DFT results

PBEsol predicts that Co2 Ge2 Ni1 Pt1 Si2 (P4mm) (2 + 2 superlattice) has a mean atomic volume of 12.6 Å^3/atom.

PET-MAD-S 1.6 (machine-learned potential) gives Cd1 Te2 Zn1 (P-4m2) a mean atomic volume of 31.7 Å^3/atom.

EAM (force field) predicts that Co1 Ni2 Pd1 Pt1 (Pm) (1 + 1 superlattice) has a mean atomic volume of 12.5 Å^3/atom.

MACE-MPA-0 (machine-learned potential) gives Co1 Ni1 S1 Se1 (P-6m2) (2 + 2 superlattice) a mean atomic volume of 14.1 Å^3/atom.